Simulation summary

With r2SCAN, we obtain for tetragonal TiSnO<sub>3</sub> a vibrational free energy (50 K) of 58 meV/atom, a vibrational free energy (100 K) of 56 meV/atom, a vibrational free energy (200 K) of 44 meV/atom, a vibrational free energy (298 K) of 23 meV/atom, a vibrational free energy (600 K) of -77 meV/atom and a vibrational free energy (1000 K) of -267 meV/atom.